Computed values

## CaCu₃O₄ (Cmmm, No. 65)
mBEEF results
largest spin moment on one atom: 0.560 μB

## Cs₂MnSnTe₄ (P-1, No. 2)
r2SCAN+rVV10 results
largest spin moment on one atom: 4.504 μB